compound  symmetry  system  functional  remark  result
Ti5NbC2As2  Amm2  -  r²SCAN  -  formation energy -1.01 eV per atom
Ag2ClBr  I-42d  (110) surface, 8.5 Å film  HSEsol  -  computed min. direct gap 2.821 eV
S₂SeTeZn₄  No. 25  V_Se (q = 0), 32-atom simulation cell, with respect to the elemental phases  revTPSS  doubtful: it includes the strain energy of another functional's geometry  E_f 3.19 eV
BBrMg₂N₂  No. 15  -  LDA  -  mean atomic volume 14.8 A^3/atom
Ir3Ga2Al  P4/mmm  (110) surface, 8.5 Å film  optB88-vdW  doubtful: it includes the strain energy of another functional's geometry  surface energy 1.48 J m⁻²
CsLiTlBi  R3m  (11-20) surface, 4.9 Å film  HSE12  -  computed VBM–CBM gap 1.57 eV
Bi2O2Se  I4/mmm  Cd substituting for Bi, 1 in 10  r²SCAN  doubtful  total spin magnetic moment of the cell 1 μ_B
CoNi₂  No. 141  (001) face, 15.5 Å thick  BEEF-vdW  -  work function φ 4.87 eV
La2AsTe  P4/mmm  -  GGA-PBEsol  -  bulk modulus B 68 GPa
CsTiTe2  C2/c  -  r2SCAN+SOC  -  largest atomic spin magnetic moment 0.921 μ_B; largest orbital moment magnitude on any atom 0.007 μ_B
RuN2  Pnnm  W substituting for Ru, 1 in 8  HSE  -  electronic DOS in a window of about ±0.4 eV centered on the Fermi energy 0.199 states/eV per atom
Au₃Ba₂Si  No. 25  -  LDA  -  electronic DOS in a window of about ±0.4 eV centered on the Fermi energy 0.549 states/eV per atom
BiBr₂CdCl₄Rb  No. 5  -  LDA  -  formation energy -1.37 eV per atom
hafnium orthosilicate (HfSiO₄)  No. 141  Na_Hf, substituted fraction x = 1/6  TM  doubtful: the moment doesn't fit the electron count, so bands are partly filled on this k-mesh  total spin magnetic moment of the cell 2.78 μ_B; largest atomic spin magnetic moment 0.403 μ_B
Ag₂BiK₄Sb  No. 38  V_Bi (q = 0), 32-atom simulation cell, with respect to the elemental phases  PET-OMat-S (machine-learned potential)  -  E_f 1.95 eV
AgRu₅Sc₆  No. 71  (001) face, 20.2 Å thick  SevenNet-0 (machine-learned potential)  -  surface energy 1.49 J m⁻²
ordered Mg₀.₅Zn₀.₅Zr₂  No. 123  (110) face, 4.4 Å thick  SevenNet-l3i5 (machine-learned potential)  -  surface energy 0.93 J m⁻²
rubidium silver bismuth chloride (Rb₂AgBiCl₆)  No. 87  (100) face, 14.6 Å thick  r²SCAN  -  computed VBM–CBM gap 2.36 eV
neptunium monosulfide (NpS)  No. 225  -  HISS  -  magnetization M 1.63 μB/atom
SnSi2N4  Pm  Sb substituting for Si (site 3 of 4), 1 in 8  HSE  -  computed energy separation between the highest filled and lowest empty states 1.300 eV; total spin magnetic moment of the cell 1 μ_B; largest atomic spin magnetic moment 0.322 μ_B
Co₂MgZr  No. 225  -  PBEsol+DMFT  -  largest paramagnetic-state d-shell local moment at long times 0.137 μ_B; maximum instantaneous local moment of a d shell 1.391 μ_B; mass enhancement factor 1.378
AlHfLiPt  No. 216  Zn_Al, substituted fraction x = 1/8  DD-RSH-CAM  -  computed width of the largest electronic gap close to EF 1.343 eV; computed energy separation between the highest filled and lowest empty states 0.000 eV; largest atomic spin magnetic moment 0.091 μ_B
Ru2IrSi3  P4/mmm  (110) surface, 8.3 Å film  HSEsol  doubtful  electronic DOS in a window of about ±0.2 eV centered on the Fermi energy 0.163 states/eV per atom
ordered Cs₀.₅Na₂.₅Bi  No. 156  -  GGA-PBEsol  -  Hill shear modulus 7.10 GPa; polycrystalline Young's modulus (Hill) 17.94 GPa; elastic stiffness coefficient c11 31.64 GPa; elastic stiffness coefficient c12 11.91 GPa; elastic stiffness coefficient c13 4.92 GPa; elastic stiffness coefficient c33 15.95 GPa